Simulation summary

Formula; Space group; Method; Remark; Formation energy referenced to the P21/c phases of PdSeS and PtSeS [meV/atom]
Pt3PdSe4S4; P-1; revPBE; doubtful: it includes the strain energy of another functional's geometry; -0.692